{"formula": "H atom in an interstitial position near the boundary between nitrided SiO2 and 4H-SiC polar faces", "case": "1.1 Å into the amorphous SiO2 from interface 1, the Si face, (0001), of 4H-SiC against nitrided SiO2, bonded to 1 C at charge +2, bonded to 1 Si at charge -1", "xc": "HSE06 hybrid DFT", "remark": "one site in one model", "total spin magnetic moment (q = -1) [Bohr magnetons]": 0.00, "shortest bond length of the H atom, to Si, charge state -1 [Å]": 1.48, "q_IAO(H), charge state -1 [e]": -0.11}
{"formula": "an O vacancy with added H near the interface of amorphous SiO2 on amorphous InGaZnO4", "case": "3.3 Å into the amorphous InGaZnO4 from interface 1", "xc": "HSE06 hybrid DFT", "remark": "one site in one model; the passivant doesn't stay bonded at the defect; its depth differs with its charge", "total spin magnetic moment (q = +3) [Bohr magnetons]": 0.00, "shortest bond length of the H atom, to O, charge state +3 [Å]": 0.971, "q_IAO(H), charge state +3 [e]": 0.41}
{"formula": "O interstitial near the amorphous HfO2/amorphous SiO2 interface", "case": "0.7 Å into the amorphous SiO2 from interface 2, bonded to 1 Hf + 1 Si at charge 0, bonded to 2 Hf + 1 Si at charge -2", "xc": "HSE06 hybrid DFT", "remark": "one site in one model; its depth differs with its charge", "total spin magnetic moment (q = -1) [Bohr magnetons]": 1, "shortest bond length of the O atom, to Si, charge state -1 [Å]": 1.61, "q_IAO(O), charge state -1 [e]": -0.85, "highest Hirshfeld atomic spin density, on O, q = -1 [Bohr magnetons]": 0.65}
{"formula": "an O vacancy near the interface of HfO2/SiO2 on Si(110)", "case": "2.9 Å into the amorphous HfO2 from interface 2, the first interface of SiO2 with HfO2, at a site bonded to 4 Hf", "xc": "HSE06 hybrid DFT", "remark": "one site in one model; the defect moves or rebonds away from this site", "total spin magnetic moment (q = +2) [Bohr magnetons]": 0.00, "nearest Hf–Hf spacing across the vacancy for q = +2 [Å]": 3.25}